Computed values

At the r2SCAN meta-GGA level, LiNbO3 (R3c) (LiNbO3-type structure, in biaxial tension in (11-20), equal strains in the plane, free along its normal) (remark: past the first instability in r2SCAN) shows a bond distance r_Li–O (bond with the largest elongation, ε_biaxial = 8%) of 2.581 Å, a bond distance r_Li–O (bond with the largest elongation, ε_biaxial = 10%) of 2.815 Å, a bond distance r_Li–O (bond with the largest elongation, ε_biaxial = 12%) of 3.000 Å, a bond distance r_Li–O (bond with the largest elongation, ε_biaxial = 13.3%) of 3.101 Å, a bond distance r_Li–O (bond with the largest elongation, ε_biaxial = 14%) of 3.170 Å and a bond distance r_Li–O (bond with the largest elongation, ε_biaxial = 15%) of 3.272 Å.